First-principles data

tetragonal CdSiN₂ [#122] by LDA -> electron band mass 0.33 m_e
orthorhombic Co₂NiCuAl₄ [#25] by SevenNet-0 (machine-learned potential) -> formation energy -0.5 eV/atom
orthorhombic Pt₄CuAl₃ [#47] by MACE-MPA-0 (machine-learned potential) -> cell volume per atom 14 Å³/atom
tetragonal ZrTiPt₂Ni₂Cd₂ [#115], m/n superlattice, m = 1, n = 1 by PBEsol -> theoretical density 11.68 g/cm3, mean NN distance 2.733 Å, lattice constant a 4.114 Å, unit cell dimension c 7.323 Å, average nearest-neighbor distance around Ti (CN = 12) 2.780 Å, average nearest-neighbor distance around Zr (CN = 12) 2.831 Å